Calculated properties

| compound | space group | system | functional | remark | result |
|---|---|---|---|---|---|
| Mn2FePt5 | P4/mmm | (100) surface | r2SCAN | - | surface energy 2.12 J/m2 |
| (103) Th2CAs surface | #122 | - | r2SCAN+rVV10 | - | surface energy 1.46 J/m2 |
| Sr3NiNb2O9 | #165 | - | r2SCAN | - | mean surface energy of the equilibrium shape 1.25 J/m²; flatness of the equilibrium shape 1.02; elongation of the equilibrium shape 1; formation energy of a 5 nm particle -2.842 eV per atom |
| Cu24As7S32I | #8 | - | r2SCANh | - | volume 18.3 Å³/atom |
| Hf2C | Fd-3m | dilute O solute | r2SCAN | - | heat of solution of O on C's site -5.27 eV; heat of solution of O on C's site at saturation 0.78 eV; change of volume by one atom of O on C's site -2.8 Å³ |
| Sr4Bi3 | #220 | - | r2SCAN+rVV10 | - | bulk modulus 33 GPa |
| Ag12Ti5SnS18 | #20 | chlorine-on-sulfur substitution (Cl_S) | the study of a defect (r2SCAN+rVV10, against HSE06's band edges, with one trapped carrier's self-interaction removed) | - | defect's formation energy in mid-gap, under the growth that favours it 0.29 eV |
| Gd3TaO4N2 | Cmc21 | - | HSE06 | - | energy of formation -2.72 eV/atom |
| NaTaN2 | #122 | - | HSE06 | - | calculated least direct gap 3.87 eV |
| (10-12) K2F surface | #194 | - | r2SCAN | - | surface energy 0.09 J/m2 |
| In2Sn7Te10 | #123 | - | r2SCAN+rVV10 | - | net moment 0.00 μB/atom |
| Y3Pt8Ga6 | #187 | - | r2SCAN | - | density 12.22 g/cm³; energy above competing phases 99 meV/atom; cohesive energy 5.33 eV/atom; states at Fermi level 0.36 per eV per atom |
| CsRbSiTe3 | #2 | - | PBEsol | - | calculated least direct gap 1.21 eV |
| (001) T-YTaO4 surface | #88 | - | r2SCAN | - | surface energy 1.04 J/m2 |
| Al2V4O13 | #12 | - | r2SCAN | - | density 3.63 g/cm³; energy above competing phases 24 meV/atom; cohesive energy 6.00 eV/atom |
| VW3C4 | P63/mmc | - | PBEsol | - | bulk modulus 381 GPa |
| Ti3W(PO4)6 | #146 | - | r2SCAN+U+rVV10 | - | net moment 0.00 μB/atom |
| ScCoSi | #129 | - | r2SCAN | - | volume 15.1 Å³/atom |
| CaFeMoSb2(PO4)6 | #146 | carriers: both | HSE06 with spin-orbit coupling where it matters, at 300 K | without spin-orbit coupling | density-of-states mass of the electrons in HSE06 9.95 mₑ; density-of-states mass of the holes in HSE06 14.11 mₑ |
| ThNiRhGa2 | #129 | - | r2SCAN | - | density 10.15 g/cm³; energy above competing phases -7 meV/atom; cohesive energy 5.11 eV/atom; states at Fermi level 0.64 per eV per atom |
| Mg3VO4 | #13 | - | r2SCAN+U | - | net moment 0.00 μB/atom |
| Bi2HgO4 | #14 | - | r2SCAN+rVV10 | - | volume 17.3 Å³/atom |
| scheelite-type HfSiO4 | #88 | copper at an interstitial site (Cu_i) | r2SCAN, against HSE06's band edges | - | defect's donor level, below the conduction-band bottom 1.04 eV; defect's acceptor level, above the valence-band top 5.76 eV; defect's deepest level, from the nearer band edge 2.36 eV |
| Ag3Sc2V3O12 | Ia-3d | - | r2SCAN | - | bulk modulus 94 GPa |